Simulation summary

Calculations on Er7 Ni2 Te2 (#44) with r2SCAN meta-GGA yield an E_f of -0.75 eV per atom.
With HSE06 hybrid DFT, we obtain for Ba1 Bi2 Mg1 O6 (#146) an E_f of -1.71 eV per atom.
Calculations on Ag1 Bi2 O4 Rb1 (#164) with r2SCAN meta-GGA yield an E_f of -1.03 eV per atom.
With r2SCAN+rVV10, we obtain for Mo2 O7 Tl2 (#15) an E_f of -1.81 eV per atom.
With r2SCAN+rVV10, we obtain for K3Ba2Sb3 (I-42m) an E_f of -0.88 eV per atom.
With r2SCAN+rVV10, we obtain for Mo1 Se2 Te1 (#187) an E_f of -0.42 eV per atom.
Calculations on I1 K1 O3 (#62) with r2SCAN meta-GGA yield an E_f of -0.96 eV per atom. Measurements on I1 K1 O3 (P1) find a formation enthalpy of -124.49 kcal/mol.
Calculations on Br1 S1 Zr1 (#59) with r2SCAN+rVV10 yield an E_f of -1.76 eV per atom.
Calculations on H2 I1 Li1 Sr1 (#63) with r2SCAN meta-GGA yield an E_f of -0.96 eV per atom.
With r2SCAN meta-GGA, we obtain for YScSe2 (R3m) an E_f of -1.91 eV per atom.
Calculations on As1 Be2 Na2 P1 (#51) with r2SCAN meta-GGA yield an E_f of -0.56 eV per atom.
Calculations on Ce1 O6 Zr2 (#29) with r2SCAN meta-GGA yield an E_f of -3.68 eV per atom.